First-principles data

Al4GaAs5 [Imm2]
functional: PBEsol
longitudinal speed of sound in a polycrystal: 5.582 km/s
transverse speed of sound in a polycrystal: 3.162 km/s
elastic Debye temperature: 369.1 K

TaW3Rh2 [Cmmm]
functional: PBEsol
longitudinal speed of sound in a polycrystal: 4.754 km/s
transverse speed of sound in a polycrystal: 1.966 km/s
elastic Debye temperature: 267.1 K

TiNb2C2 [Immm]
functional: PBEsol
longitudinal speed of sound in a polycrystal: 7.473 km/s
transverse speed of sound in a polycrystal: 4.242 km/s
elastic Debye temperature: 603.2 K

Zr8Fe3Ni [P422]
functional: PBEsol
longitudinal speed of sound in a polycrystal: 4.807 km/s
transverse speed of sound in a polycrystal: 2.077 km/s
elastic Debye temperature: 266.6 K

CdSnSe2 [P4/mmm]
functional: r2SCAN
longitudinal speed of sound in a polycrystal: 3.909 km/s
transverse speed of sound in a polycrystal: 2.118 km/s
elastic Debye temperature: 240.6 K

TiIn6 [Fm-3m]
functional: MACE-MPA-0 (machine-learned potential)
longitudinal speed of sound in a polycrystal: 3.239 km/s
transverse speed of sound in a polycrystal: 1.667 km/s
elastic Debye temperature: 191.5 K

half-Heusler LiCdAs [F-43m]
functional: PET-OMAD-S (machine-learned potential)
longitudinal speed of sound in a polycrystal: 3.997 km/s
transverse speed of sound in a polycrystal: 2.290 km/s
elastic Debye temperature: 278.1 K

BaSrCd4Ag2Zn2 [Amm2]
functional: PBEsol
longitudinal speed of sound in a polycrystal: 3.144 km/s
transverse speed of sound in a polycrystal: 1.454 km/s
elastic Debye temperature: 169.3 K

Ta4NbW [C2/m]
functional: PBEsol
longitudinal speed of sound in a polycrystal: 4.405 km/s
transverse speed of sound in a polycrystal: 2.095 km/s
elastic Debye temperature: 271.5 K

ZrCr2Mn [F-43m]
functional: MACE-MPA-0 (machine-learned potential)
longitudinal speed of sound in a polycrystal: 5.058 km/s
transverse speed of sound in a polycrystal: 2.377 km/s
elastic Debye temperature: 329.7 K

ordered SrGa1.5Al0.5 [Cm]
functional: PBEsol
longitudinal speed of sound in a polycrystal: 4.428 km/s
transverse speed of sound in a polycrystal: 2.726 km/s
elastic Debye temperature: 314.7 K

RbTlSiSe3 [P1]
functional: PBEsol
longitudinal speed of sound in a polycrystal: 2.072 km/s
transverse speed of sound in a polycrystal: 1.121 km/s
elastic Debye temperature: 119.3 K

GdPdZn2Al [Imm2]
functional: PBEsol
longitudinal speed of sound in a polycrystal: 3.984 km/s
transverse speed of sound in a polycrystal: 1.696 km/s
elastic Debye temperature: 217.6 K

K3BiTe4 [I-43m]
functional: PET-OMat-S (machine-learned potential)
longitudinal speed of sound in a polycrystal: 1.993 km/s
transverse speed of sound in a polycrystal: 1.012 km/s
elastic Debye temperature: 99.26 K

HfMnPt2 [I4/mmm]
functional: PBEsol
longitudinal speed of sound in a polycrystal: 4.380 km/s
transverse speed of sound in a polycrystal: 2.307 km/s
elastic Debye temperature: 307.6 K

AlB3P2As2 [Cmm2]
functional: PBEsol
longitudinal speed of sound in a polycrystal: 8.016 km/s
transverse speed of sound in a polycrystal: 4.887 km/s
elastic Debye temperature: 656.1 K

LiScAuTl [F-43m]
functional: PET-MAD-S 1.6 (machine-learned potential)
longitudinal speed of sound in a polycrystal: 3.200 km/s
transverse speed of sound in a polycrystal: 1.547 km/s
elastic Debye temperature: 195.1 K

HfVB4 [Pmmm], 1 + 1 superlattice
functional: PBEsol
longitudinal speed of sound in a polycrystal: 8.243 km/s
transverse speed of sound in a polycrystal: 5.226 km/s
elastic Debye temperature: 829.8 K

CaMgLaAg [F-43m]
functional: PET-MAD-S 1.6 (machine-learned potential)
longitudinal speed of sound in a polycrystal: 3.701 km/s
transverse speed of sound in a polycrystal: 2.031 km/s
elastic Debye temperature: 220.9 K

Nb3Co [Fm-3m]
functional: MACE-MPA-0 (machine-learned potential)
longitudinal speed of sound in a polycrystal: 5.941 km/s
transverse speed of sound in a polycrystal: 2.753 km/s
elastic Debye temperature: 365.0 K

Cs2RuBr6 [Fm-3m]
functional: SevenNet-l3i5 (machine-learned potential)
longitudinal speed of sound in a polycrystal: 1.907 km/s
transverse speed of sound in a polycrystal: 1.047 km/s
elastic Debye temperature: 104.3 K

Cu7Ge [Fm-3m]
functional: GFN1-xTB (tight binding)
longitudinal speed of sound in a polycrystal: 3.562 km/s
transverse speed of sound in a polycrystal: 1.407 km/s
elastic Debye temperature: 195.7 K

ordered ZnTe0.25Se0.75 [P-43m]
functional: PBEsol
longitudinal speed of sound in a polycrystal: 4.206 km/s
transverse speed of sound in a polycrystal: 2.232 km/s
elastic Debye temperature: 258.5 K

CuHf3N4 [Pm-3m]
functional: PET-MAD-S 1.6 (machine-learned potential)
longitudinal speed of sound in a polycrystal: 6.248 km/s
transverse speed of sound in a polycrystal: 3.538 km/s
elastic Debye temperature: 524.5 K